[r2SCAN] interstitial O in amorphous InGaZnO4, at a site where it rests at charge 0 as a peroxide ion, with O bonded to Zn at 2.05 Å, Ga at 2.07 Å, and O bonded to Ga at 1.95 Å, Zn at 2.10 Å, In at 2.28 Å (remark: a learned potential made the glass; not checked against measurements, and a related check on crystals missed; a single hole may be bound too weakly; one site in one model): effective Hubbard correlation energy U of the defect = 0.22 eV
[optB88-vdW//rev-vdW-DF2] CH3CHCH adsorbed on Ru(0001) (remark: the same calculation in rev-vdW-DF2 missed its lab check): formation energy with CH4(g) and H2(g) as reference states = 1.73 eV
[r²SCAN ΔSCF on r²SCAN+rVV10 geometries] bare Ir(111) surface, C atom (bonded to H, 2 C and Mg; one of 4 alike) of intact adsorbed MgCp2, adsorption density 0.98 nm⁻² (remark: not checked against measurements; partly dissociated, with a bond stretched by over 18%; a charge-transfer final state, so the main line may lie higher): core-level C 1s binding-energy shift (relative to C bonded to H, 2 C and Mg in gaseous MgCp2, after adding the adsorbate-free surface's work function) = -0.16 eV, final-state (screening) part of the C 1s shift (relative to C bonded to H, 2 C and Mg in gaseous MgCp2, after adding the adsorbate-free surface's work function) = -2.18 eV
[optB88-vdW//rev-vdW-DF2] surface step SiH4* + I* ⟶ SiH3* + HI* on Mo3Si(110) terminated by Si (remark: not checked against measurements): surface reaction energy ΔE, each adsorbate in its own cell = 1.19 eV
[DD-r²SCAN + one-dimensional multiphonon theory with HSE06 coupling] monoclinic hafnium oxide, native hafnium interstitial, total magnetic moment 0 μB for q = 0 and 1 μB for q = -1 (remark: a lower electronic state was found; from an extrapolated curve; near or past the s-wave limit, so it only shows fast capture; such values missed their lab check badly, and real capture can be far faster): electron capture cross-section σn at room temperature via direct multiphonon emission, defect charge q = 0 before capture = 5.6e-14 cm²
[binary-encounter-Bethe (BEB) theory on Hartree-Fock orbitals with an ωB97M-V threshold] gaseous HfCl(OH), name: chloro(hydroxo)hafnium (remark: not checked against measurements; Hartree-Fock's electronic state may differ from DFT's; the spin-orbit correction may lower a closed shell slightly too much): total electron-impact ionization cross section at 50 eV = 9.49 Å², total electron-impact ionization cross section at 70 eV = 9.75 Å², total electron-impact ionization cross section at 100 eV = 9.32 Å², total electron-impact ionization cross section at 200 eV = 7.28 Å², total electron-impact ionization cross section at 500 eV = 4.25 Å², total electron-impact ionization cross section at 1000 eV = 2.58 Å²
[PBE0-D3(BJ)//ωB97X-D3(BJ)] gas-phase ion-pair formation e⁻ + TaF5(py) → TaF5⁻ + pyridine⁺ + e⁻, py: pyridine (remark: not checked against measurements): Eth (thermochemical, 0 K) = 9.23 eV
[PBE0-D3(BJ)/SMD//B3LYP-D4] the aqueous cleavage of the Si-Si bond of Si(OSiH3)(SiH3)2-SiH3 (a cluster model of silicon under its native oxide) by water, 3 further explicit waters, in pure water, associative path (remark: this method missed its lab check; a lower path may exist): Gibbs energy of activation at 25 °C taken as the largest increase from the reactants or any preceding minimum = 107.4 kJ/mol, lg(k/s⁻¹) per bond from Eyring theory in pure H2O at 25 °C = -6.0
[ωB97M-V/SMD//B3LYP-D4] aqueous cleavage of the Si-N bond of Si(OH)3-NHSiH3 (a cluster model of silicon nitride) by water (helped by NH4⁺), with 3 extra explicit water molecules and 1 M etchant, via an associative route (remark: this method missed its lab check): free energy of the pre-reaction complex with respect to the isolated reactants at 25 °C = 21.1 kJ/mol, first transition-state free energy with respect to infinitely separated reactants (silicon–oxygen bond formation and hydrogen transfer, 25 °C) = 71.1 kJ/mol, ΔG for forming the first intermediate, an adduct, from the separate reactants at 25 °C = 61.4 kJ/mol, ΔG(TS2, 2 H transfers) vs. separated reactants at 25 °C = 64.3 kJ/mol, ΔG of the second intermediate vs. separated reactants (adduct, 25 °C) = 27.3 kJ/mol, Gibbs free energy of TS3 (Si-N bond cleavage) relative to the separated reactants at 25 °C = 35.3 kJ/mol
[rev-vdW-DF2 with spin-orbit coupling] 5-layer stack of WS2 in AbA BcB CbC BaB AcA stacking, site order: bottom to top, uppercase = anion (remark: not checked against measurements): E_VBM(Γ) − E_vac (top side) = -5.445 eV, layer-resolved VBM weight (layer 1, numbered bottom to top) = 2 %, layer-resolved VBM weight (layer 2, numbered bottom to top) = 11 %, layer-resolved VBM weight (layer 3, numbered bottom to top) = 30 %, layer-resolved VBM weight (layer 4, numbered bottom to top) = 42 %, layer-resolved VBM weight (layer 5, numbered bottom to top) = 16 %
[r2SCAN] cubic molybdenum (Mo) in Im-3m, #229, free-standing 0.67 nm thick (110) film, 3 atomic layers thick, top surface covered by an ordered fluorine overlayer at 7.1 atoms nm⁻² (remark: not checked against measurements): adsorption energy per F atom relative to ½ F2 (negative = bound, no ZPE) = -4.33 eV
[r2SCAN] hexagonal titanium diboride (TiB2) in P6/mmm, #191, migration of the aluminum interstitial: Bader charge on Al in the most stable configuration = 1.95 e, μ(Al) in the lowest-energy state = 0.0 μ_B, relaxation volume in the lowest-energy state = 20.4 Å³, shortest Al-B distance in the lowest-energy state = 1.94 Å, shortest Al-Ti distance in the lowest-energy state = 2.44 Å
[r²SCAN+rVV10] slab model of the monoclinic ZrO2 (001) surface (P21/c, free-standing, 6 cation layers), HCl coverage of 1 per 27 Å² on each side (remark: not checked against measurements; sensitive to the arrangement of H): mean bond length of Cl bound to 1 cation (at the face with the higher vacuum level) = 2.49 Å, mean Bader charge of Cl bound to 1 cation (at the face with the higher vacuum level) = -0.70 e, average metal–oxygen bond distance for O bonded to 2 cations on the side with the higher vacuum level = 1.98 Å, average net Bader charge of O with 2 cation neighbors at the face with the higher E_vac = -1.25 e, average metal–oxygen bond distance for O bonded to 3 cations on the side with the higher vacuum level = 2.08 Å, average net Bader charge of O with 3 cation neighbors at the face with the higher E_vac = -1.30 e
[PBEsol] P21/c HfO2 co-doped with 6.25% Gd and 3.12% Ti on the cation sublattice, charge-compensated by vacancies on 1.56% of O sites, cell and ions relaxed to zero stress, single Hf29Gd2TiO63 SQS cell: average low-frequency dielectric constant at constant strain = 18.5, ε_min^S (static, smallest principal value) = 15.8, intermediate principal clamped static permittivity ε^S = 18.9, largest principal low-frequency dielectric constant, clamped (fixed strain) = 20.8
[r²SCAN ΔSCF on r²SCAN+rVV10 geometries] dried amorphous SiO2, with strained, exposed Si and 1.4 free OH per nm², surface O atom (bonded to O and Si; 0.7 Å below the adsorbate-free surface's top heavy atom; one of 2 alike) beside reacted F2 (split into 2 × F (on Si)), coverage 0.69 per nm² (remark: its lab check passed, but had no case like this; one small patch, and a learned potential made the glass; the surface is metastable, as it has a lower form; other products may be lower): initial-state part of BE(O 1s) − BE(substrate O 1s) = 1.55 eV
[PBEsol ΔSCF on r²SCAN+rVV10 geometries] hydroxyl-covered (0001) face of alpha-Al2O3 bearing 15.3 bridged OH groups per square nanometre, F atom (in F4Mo; bonded to Mo; accepting an H bond from O; one of 4 alike) of the adsorbed product of the step O-H* + O-MoF5* → (O)2MoF4* + HF (earlier: MoF6 binds at O-H and loses F as HF), adsorption density 0.73 nm⁻² (remark: not checked against measurements; the product may have lower forms): F 1s core-electron binding energy shift (ΔCEBE) relative to F bound to Mo in an isolated MoF6 molecule = -4.86 eV
[TASK on r²SCAN+rVV10 geometries] short-circuited Nb(110)/Hf0.5Zr0.5O2(001)/Nb(110) capacitor with a polar Pca2_1 film, sharp-interface monodomain model, 8 cation planes, ordered alloy supercell, Nb (bcc, Im-3m) strained to the film's in-plane cell, cubic fluorite reference for P (remark: the same calculation in HSE06 missed its lab check): electron barrier height for polarization directed away from the interface = 1.39 eV, n-type Schottky barrier with polarisation pointing towards the interface = 1.13 eV, Schottky barrier for holes ΦBp (P away from the contact) = 3.97 eV, hole Schottky barrier height with polarization pointing toward the interface = 4.23 eV
[binary-encounter-Bethe (BEB) theory on Hartree-Fock orbitals with an ωB97M-V threshold] gaseous MoCl4(OH), name: tetrachloro(hydroxo)molybdenum (remark: not checked against measurements; its ionization threshold is unsure; Hartree-Fock's electronic state may differ from DFT's): total electron-impact ionization cross section at 10 eV = 0.0701 Å², total electron-impact ionization cross section at 12 eV = 0.383 Å², total electron-impact ionization cross section at 15 eV = 1.85 Å², total electron-impact ionization cross section at 20 eV = 5.89 Å², total electron-impact ionization cross section at 30 eV = 11.5 Å², total electron-impact ionization cross section at 50 eV = 16.3 Å²
[rev-vdW-DF2 + harmonic transition-state theory] O out-diffusion at the Al/Sc-terminated Al3Sc(111) surface, O adlayer at 10.3 at./nm² (9 at./cell), only the most weakly held atom starting below the surface, from its energetically preferred site within a depth of 2.15 Å to its preferred surface site (remark: not checked against measurements; the layer reconstructs the surface, and other reconstructions may be lower): common logarithm of the first-order rate constant (s⁻¹) at 200 °C = -5.4, common logarithm of the first-order rate constant (s⁻¹) at 300 °C = -2.2, common logarithm of the first-order rate constant (s⁻¹) at 400 °C = 0.1
[transition-state theory on rev-vdW-DF2//r²SCAN+rVV10] TiN(100) (clean surface), dicarbonyl(methylcyclopentadienyl)(nitrosyl)molybdenum adsorbed, cell footprint 1.16 nm² (remark: not checked against measurements): Arrhenius parameter Ea of molecular desorption at 250 °C = 2.23 eV, decadic logarithm of the molecular desorption rate constant in s⁻¹ at 150 °C = -6.1, decadic logarithm of the molecular desorption rate constant in s⁻¹ at 250 °C = -0.9, decadic logarithm of the molecular desorption rate constant in s⁻¹ at 350 °C = 2.5, decadic logarithm of the molecular desorption rate constant in s⁻¹ at 450 °C = 5.0
[RPBE//rev-vdW-DF2] dissociation of adsorbed SiF into adsorbed F and Si on Rh(211): activation energy from the adsorbed reactant = 1.76 eV
[transition-state theory on rev-vdW-DF2//r²SCAN+rVV10] 2×1-reconstructed Ge(100) with both atoms of each dimer terminated by one H apiece, reaction Ge-H* + SnCl4 → Ge-Cl* + SnHCl3, 1.28 nm² supercell, gas pressure 10 Pa (remark: this method missed its lab check on sticking probabilities): log10 of net reaction events per site per second at 150 °C, disregarding competing reactions = -4.5, log10 of net reaction events per site per second at 250 °C, disregarding competing reactions = -3.6, log10 of net reaction events per site per second at 350 °C, disregarding competing reactions = -2.9, log10 of net reaction events per site per second at 450 °C, disregarding competing reactions = -2.5
[ωB97M-V//ωB97X-D3(BJ)] gas-phase dissociation SiH2(NsBu2)⁻ → SiH(NsBu2) + H⁻ (remark: not checked against measurements): ΔE of dissociation at 0 K = 2.52 eV
[CCSD(T)//ωB97X-D3(BJ)] formation of the Si(OH)⁺/OH⁻ ion pair in electron collisions with free Si(OH)2 molecules (remark: not checked against measurements): Eth (thermochemical, 0 K) = 10.23 eV